Crystal, System, Theory, Remark, Result
gaseous AlI3, name: aluminium triiodide, PBE0-D3(BJ)//ωB97X-D3(BJ), -, vertical ionization energy 9.21 eV; adiabatic ionization energy 9.21 eV
gaseous SiH2ClBr, name: bromochlorosilane, r²SCAN-D4//ωB97X-D3(BJ), this method's mean absolute error is over its lab check's limit, vertical ionization energy 10.62 eV
gaseous SiFBr, name: bromofluorosilylene, r²SCAN-D4//ωB97X-D3(BJ), this method's mean absolute error is over its lab check's limit, vertical ionization energy 9.97 eV
gaseous ScMe2(OH), name: hydroxodimethylscandium, PBE0-D3(BJ)//ωB97X-D3(BJ), not checked against measurements, vertical ionization energy 8.50 eV; adiabatic ionization energy 7.99 eV; vertical electron affinity 0.36 eV; adiabatic electron affinity 0.57 eV; anion vertical detachment energy 0.78 eV
gaseous InCl2(OEt), name: dichloro(ethoxo)indium, ωB97M-V//ωB97X-D3(BJ), not checked against measurements, vertical ionization energy 10.24 eV; vertical electron affinity 0.71 eV; adiabatic electron affinity 2.11 eV; anion vertical detachment energy 3.27 eV
gaseous HfF(NMe2)3, name: tris(dimethylamido)fluorohafnium, PBE0-D3(BJ)//ωB97X-D3(BJ), not checked against measurements, vertical ionization energy 7.65 eV; adiabatic ionization energy 7.07 eV
gaseous SbH2(vinyl), name: dihydrido(vinyl)antimony, r²SCAN-D4//ωB97X-D3(BJ), not checked against measurements, vertical ionization energy 9.20 eV; adiabatic ionization energy (the cation is rearranged) 7.41 eV
gaseous Ge(OH)(OiPr), name: hydroxo(isopropoxo)germanium, PBE0-D3(BJ)//ωB97X-D3(BJ), not checked against measurements, vertical ionization energy 9.53 eV; adiabatic ionization energy 8.94 eV; adiabatic electron affinity 0.25 eV; anion vertical detachment energy 0.41 eV